First-principles data

Task: estimate the DFT (r2SCAN) result for MgPt₃Zn₂ (#123).
Answer: density of electronic states at εF 0.20 per eV per atom

Task: estimate the DFT (r2SCAN) result for PuRuB₄ (#65).
Answer: plasma frequency 1.71 eV, rms electron group velocity at EF 1.77 ×10⁵ m/s, resistivity–mean free path product (ρλ) 36.5 ×10⁻¹⁶ Ω m², minimum unscreened plasma frequency 1.25 eV, ωp,max 1.91 eV and product of resistivity and electron mean free path along the most favourable axis 23.2 ×10⁻¹⁶ Ω m²

Task: estimate the DFT (r2SCAN) result for LuAg6O8Cl (Fm-3m).
Answer: absolute value of eQV_zz/h at the oxygen nucleus 6.81 MHz and highest zero-field quadrupole resonance frequency of the O nuclei 2.04 MHz

Q: What does DFT (r2SCAN) give for Y₅P₄Se (#71)?
A: The absorption cross section per unit volume of a small sphere in water from 400 to 700 nm is 9.7 μm²/μm³ and the absorption cross section per unit volume of a small sphere in water from 700 to 1350 nm is 11 μm²/μm³.

Task: estimate the DFT (r2SCAN) result for SmZn3 (Pnma).
Answer: elastic shear modulus 38.8 GPa, Young's modulus (Y) 99.4 GPa, transverse contraction ratio 0.28, calculated density 7.69 g/cm^3, incompressibility K 75.0 GPa and universal anisotropy index A^U 0.44

Q: What does DFT (r2SCAN) give for La2MgIn3 (Fmmm)?
A: The density of electronic states at εF is 0.61 per eV per atom.

Task: estimate the DFT (r2SCAN) result for Zr3Fe2Ge4 (C2/m).
Answer: formation energy per atom -0.55 eV/atom

Q: What does r2SCAN+rVV10 shifted to the HSE06 gap give for Tl₂Sr(TeO₃)₂ (#12)?
A: The refractive index (589 nm, 29° from c) is 2.11, the refractive index along the b axis at 589 nm is 2.23 and the index of refraction at 50° to the a-axis for a wavelength of 589 nm is 2.27.

Task: estimate the DFT (r2SCAN) result for Ti₃N₂S (#194).
Answer: average partial charge on titanium by Bader partitioning 1.70 e, average partial charge on nitrogen by Bader partitioning -1.86 e and average partial charge on sulfur by Bader partitioning -1.37 e

Q: What does r2SCAN+rVV10 give for La₆CoCl₁₀ (#2)?
A: The E above hull is 44 meV atom⁻¹, the cohesive energy Ec is 4.84 eV/atom and the calculated density is 4.24 g/cm^3.

Task: estimate the DFT (r2SCAN) result for Li₆AuSn (#166).
Answer: V/N 16.6 A^3/atom

Task: estimate the DFT (r2SCAN) result for Y₃ScPd₂ (#71).
Answer: V/N 24.7 A^3/atom